Formula & Case & Functional & Remark & Result \\
\hline
hydroxylated monoclinic HfO2(-111) surface (2.3 terminal OH/nm², 2.3 bridging OH/nm²) & C atom (bonded to O and Co; C-O 1.14 Å, C-Co 1.78 Å) of intact adsorbed Co(CO)3(NO), adsorbate coverage of 0.76 per nm² & HSE06 ΔSCF on r2SCAN+rVV10 geometries & not checked against measurements; a bond of the surface opens; less sure, as electrons probably drifted into a level that the hole pulls down & C 1s CLS vs. gaseous Co(CO)3(NO) (C site bonded to O and Co) -1.74 eV \\
dried amorphous SiO2, with strained, exposed Si and 1.4 free OH per nm² & C atom (bonded to 3 H and N; one of 6 alike) of intact adsorbed ZrCp(NMe2)3, coverage 0.69 per nm² & HSE06 ΔSCF on r2SCAN+rVV10 geometries & not checked against measurements; one small patch, and a learned potential made the glass; the surface is metastable, as it has a lower form; partly dissociated, with a bond stretched by over 18%; at best metastable, as a reacted form is lower & C 1s binding energy shift with respect to C bound to 3 H and one N in gas-phase CpZr(NMe2)3 0.94 eV \\
hydroxylated α-Al2O3(0001) slab carrying 15.3 bridging OH groups per square nanometer of surface & C atom (in a molecule with no bond to the surface; bonded to 3 H and Si; one of 3 alike) of intact adsorbed SiMe3(NMe2), adsorbate coverage of 0.73 per nm² & PBEsol ΔSCF on r2SCAN+rVV10 geometries & not checked against measurements & C 1s core-level shift relative to C bonded to 3 H and one Si in gas-phase SiMe3(NMe2) -0.85 eV \\